First-principles data

According to derived from the Bethe-Salpeter equation (on r2SCAN's bands) and from G0W0 with the Bethe-Salpeter equation (from r2SCAN), triclinic C₁₆H₂₀B₂N₂ (P1̄, triclinic) has a singlet fission exoergicity E(S₁) − 2E(T₁) of 0.20 eV and an E_T1 of 1.54 eV.